Simulation summary

MgAuF6 [C2/c] | DFT-r2SCAN | gold 5d occupation number per atom 8.3 | band center ε_5d − E_VBM of occupied Au states -4.80 eV | fluorine 2p occupation number per atom 5.6 | band center ε_2p − E_VBM of occupied F states -3.35 eV
Mg2CuN [Cmcm] | DFT-r2SCAN | copper 3d occupation number per atom 9.9 | centre of gravity of the occupied Cu 3d states with respect to the Fermi energy -3.01 eV | nitrogen 2p occupation number per atom 5.0 | centre of gravity of the occupied N 2p states with respect to the Fermi energy -3.12 eV
MgTi₂Fe₈Ga [R3m, No. 160] | DFT-r2SCAN | gallium 4p occupation number per atom 2.7 | centre of gravity of the occupied Ga 4p states with respect to the Fermi energy -3.62 eV
K₃Ba₂NpO₆ [C2/m, No. 12] | r2SCAN+U | neptunium 5f occupation number per atom 3.6 | band center ε_5f − E_VBM of occupied Np states -1.60 eV | oxygen 2p occupation number per atom 5.0 | band center ε_2p − E_VBM of occupied O states -2.56 eV